Q: What does RPBE give for N diffusion along the Σ13 symmetric tilt grain boundary of bcc Mo with boundary plane (510) and tilt axis [001] (remark: the same calculation in r2SCAN missed its lab check)?
A: The substitutional nitrogen energy relative to the most stable nitrogen state there is 1.04 eV and the relative energy of interstitial N, referenced to the most stable N state there is 0.00 eV.

Q: What does DFT-r2SCAN give for grain boundary diffusion of N along the Σ7 (321)[-111] symmetric tilt boundary in fcc Ir (remark: this method missed its lab check)?
A: The substitutional nitrogen energy relative to the most stable nitrogen state there is 0.55 eV and the relative energy of interstitial N, referenced to the most stable N state there is 0.00 eV.

Task: estimate the DFT-PBEsol result for N diffusion along the Σ7 (21-30)[0001] symmetric tilt grain boundary in hcp Ru (remark: the same calculation in r2SCAN missed its lab check).
Answer: substitutional nitrogen energy relative to the most stable nitrogen state there 0.85 eV and relative energy of interstitial N, referenced to the most stable N state there 0.00 eV

Q: What does DFT-r2SCAN give for N diffusion along the Σ7 (321)[-111] symmetric tilt grain boundary in bcc Ta (remark: this method missed its lab check)?
A: The substitutional nitrogen energy relative to the most stable nitrogen state there is 1.44 eV and the relative energy of interstitial N, referenced to the most stable N state there is 0.00 eV.